We ran r2SCAN ΔSCF on r2SCAN+rVV10 geometries on a surface In atom (bonded to 5 O, and to Cl of the adsorbate; 1.3 Å below the adsorbate-free surface's top heavy atom) beside reacted HfCl4 (split into Cl3Hf (on In and O) and Cl (on In)) on hydroxylated bixbyite In2O3(111), with 3.4 bridging OH per nm² (coverage 0.56 per nm²) (remark: its lab check passed, but had no case like this; its calibration, in a metal, may not carry over; other products may be lower) and found that its In 3d5/2 binding energy (referenced to the vacuum level of the adsorbate-free surface, calibrated to one measured line) is 448.72 eV.